rigid-ion Morse (force field) gives SnGe2SiO8 (Pmmm) (remark: doubtful: the cell and its end members may not have kept one structure) an enthalpy of mixing ΔH_mix from the Pmmm end members Ge3SiO8 and Sn3SiO8 of 37.35 meV per atom.